- hydroxylated α-cristobalite SiO₂(101) (single silanols, 4.9 OH/nm²), gain peak (mostly the O-H stretch of OH bonded to Hf) in the infrared difference spectrum (after less before, reacting groups only, field normal to the surface, 20 cm-1 line width) of the step Hf-O-H* + Ti(OMe)4 → Hf-O-Ti(OMe)3* + MeOH (earlier: HfCl4 binds at O-H and loses Cl as HCl, then H2O replaces the grafted group's Cl with OH, releasing HCl (three times)), computational cell 1.6 nm² in area: r2SCAN+rVV10 (remark: such values missed their lab check in r2SCAN+rVV10; the product may have lower forms) vibrational frequency in the harmonic approximation 3892 1/cm
- Si₀.₂₅Ge₀.₇₅(001) slab with 2×1 reconstruction and H passivation of the remaining surface sites, band of the wag of BH2 bonded to two Si (one mode per cell) at the reacting site after the step B2H6(g) → BH3* + BH3(g) (at the two atoms of one dimer (bare Si and bare Si)), computational cell 2.5 nm² in area: rev-vdW-DF2 (remark: the product may have lower forms) vibrational frequency in the harmonic approximation 725 1/cm
- hydroxylated (0001) surface of hexagonal La₂O₃ with 10.0 OH groups per square nanometer, band of the bend of OH bonded to three La (the highest in wavenumber of 4 such; one mode per cell) at the reacting site before the step O-H* + O-HfCl3* → (O)2HfCl2* + HCl (earlier: HfCl4 binds at O-H and loses Cl as HCl), computational cell 1.2 nm² in area: DFT (PBEsol) (remark: such values missed their lab check in r2SCAN+rVV10; one of several forms of this termination) vibrational frequency in the harmonic approximation 733 1/cm
- amorphous InGaZnO4 with 6.9 OH per nm², band of the antisymmetric C-H stretch of CH3 bonded to Sn (6 modes per cell) at the reacting site before the step O-SnMe3* + H2O → O-SnMe2(OH)* + CH4 (earlier: SnMe4 binds at O-H and loses Me as CH4), 1.2 nm² cell: rev-vdW-DF2 (remark: such values missed their lab check in r2SCAN+rVV10; one small patch, and a learned potential made the glass) intensity-weighted band center in the harmonic approximation 3048 1/cm
- 4H-silicon carbide (P6₃mc, hexagonal), boron-on-silicon substitution paired with an oxygen interstitial, 4H polytype, charge -1, Cs symmetry, local vibrational mode: the highest of 5, shared by the defect's O and B: r2SCAN meta-GGA vibrational frequency in the harmonic approximation 1224 1/cm, harmonic LVM frequency for ¹⁰B instead of ¹¹B at the defect B site 1235 1/cm, ω_harm (¹⁶O→¹⁸O at defect O) 1185 1/cm, harmonic frequency with ¹³C replacing one ¹²C atom 1.42 Å from the defect's O 1213 1/cm
- Ru(0001) (clean), band of the up-and-down vibration of H bonded to three Ru (one mode per cell) at the reacting site after the step SiHMe3 → SiMe3* + H*, computational cell 1.0 nm² in area: rev-vdW-DF2 (remark: such values missed their lab check in r2SCAN+rVV10; the product may have lower forms) vibrational frequency in the harmonic approximation 1168 1/cm
- diamond-cubic germanium, arsenic substitutional paired with a sulfur substitutional, at the measured lattice, charge +1, C3v symmetry, local vibrational mode: the only one, 2-fold degenerate: RPBE harmonic frequency calculated in the 64-atom host supercell with one k-point 301 1/cm
- w-aluminum nitride, boron-on-aluminum substitution paired with a magnesium-on-aluminum substitution, charge 0, Cs symmetry, local vibrational mode: the highest of 3, mainly a stretch of N-B: r2SCAN meta-GGA vibrational frequency in the harmonic approximation 1062 1/cm, harmonic LVM frequency for ¹⁰B instead of ¹¹B at the defect B site 1094 1/cm, harmonic vibrational frequency with one ¹⁴N atom 1.47 Å from the defect's B replaced by ¹⁵N 1051 1/cm
- β-Si3N4(0001) with 6.0 NH2 and 6.0 NH per nm², band of the scissor of NH2 bonded to Hf (2 modes per cell) at the reacting site after the step N-Hf(NH2)(NMe2)2* + NH3 → N-Hf(NH2)2(NMe2)* + HNMe2 (earlier: Hf(NMe2)4 binds at N-H and loses NMe2 as HNMe2, then NH3 replaces the grafted group's NMe2 with NH2, releasing HNMe2), 1.5 nm² cell: DFT (PBEsol) (remark: such values missed their lab check in r2SCAN+rVV10; another conformer than in r2SCAN+rVV10; the product may have lower forms) intensity-weighted band center in the harmonic approximation 1467 1/cm
- Ir(111), with a quarter layer of O in fcc hollows (2×2), band of the antisymmetric Ru-C stretch of CH bonded to two C and Ru (mixed with the symmetric Ir-C stretch of CH bonded to two C and Ir; skeletal bend at CH bonded to two C and Ru; 2 modes per cell) at the reacting site after the step RuCp2 → Ru(C5H5)* + C5H5*, 1.0 nm² cell: rev-vdW-DF2 (remark: such values missed their lab check in r2SCAN+rVV10; the product may have lower forms) intensity-weighted band center in the harmonic approximation 348 1/cm
- Mo(110)-(2×1)-O surface, 0.5 ML O in threefold hollows, band of the in-plane vibration of H bonded to three Mo (mixed with the up-and-down vibration of H bonded to three Mo; the higher in wavenumber of 2 such; one mode per cell) at the reacting site after the step H2O → OH* + H* (H2O dissociates at a bond to H), computational cell 1.1 nm² in area: DFT (PBEsol) (remark: such values missed their lab check in r2SCAN+rVV10; the product may have lower forms) vibrational frequency in the harmonic approximation 868 1/cm
- α-quartz germanium dioxide (P3₁21, trigonal), nitrogen-on-oxygen substitution paired with a nitrogen-on-oxygen substitution, charge +1, C1 symmetry, local vibrational mode: the 3rd highest of 5, in a phonon gap: PBEsol at r2SCAN's lattice (remark: its lab check passed, but had no case like this) vibrational frequency in the harmonic approximation 757 1/cm